crystal & space group & case & functional & E$_{vac}$ − E$_F$ [eV] \\
\hline
(11-20)-oriented WC-type ZrSe surface & - & - & GGA-PBEsol & 3.50 \\
(111)-oriented monoclinic Ag8 In3 surface & C2/m, monoclinic & - & r²SCAN & 4.21 \\
(110)-oriented tetragonal Ag1 Co1 Zr4 surface & P4/mcc, tetragonal & spin-paired calculation & r²SCAN & 3.28 \\
(11-21)-oriented hexagonal Be5 Sc1 surface & P6/mmm, hexagonal & - & r²SCAN & 4.39 \\
(21-31)-oriented rhombohedral Nd3 Pt2 surface & R-3, rhombohedral & - & r2SCAN+rVV10 & 3.20 \\
(0001)-oriented trigonal Ir1 Ni2 Sc3 surface & P-3m1, trigonal & - & r2SCAN+rVV10 & 3.36 \\
(221)-oriented B2 IrAl surface & Pm-3m, cubic & - & r2SCAN+rVV10 & 4.88 \\
(110)-oriented L12 LuPd$_3$ surface & - & - & r²SCAN & 4.17 \\
(100)-oriented cubic Cu1 Mg1 Sn1 surface & F-43m, cubic & - & r²SCAN & 4.07 \\
Hf4GeC2 & Cmcm & (023) surface & r2SCAN+rVV10 & 3.69 \\
(10-10)-oriented hexagonal Bi5 La3 Mg1 surface & P6$_3$/mcm, hexagonal & - & GGA-PBEsol & 3.84 \\
(101)-oriented monoclinic C3 Ti2 V2 surface & C2/m, monoclinic & - & r²SCAN & 4.05 \\
(11-22)-oriented trigonal Ir3 Mg2 Ti1 surface & P-3m1, trigonal & - & r²SCAN & 4.05 \\
Sc4Rh7Ge6 & Im-3m & (211) surface & r²SCAN & 4.17 \\
(121)-oriented orthorhombic CaVO$_3$ surface & - & - & r²SCAN & 4.19 \\
(201)-oriented orthorhombic C4 Ta3 Ti1 surface & Cmmm, orthorhombic & - & r²SCAN & 3.54 \\